DFT results

We ran DFT-PBEsol on Mn at the Σ5 (210)[001] symmetric tilt grain boundary in fcc Ir (1.21 solute atoms per nm²) (remark: the same calculation in r2SCAN missed its lab check; the functionals disagree on the sign) and found that its lowest segregation energy E_seg,min with respect to the most stable solute site in bulk Ir (negative if bound) is 0.23 eV.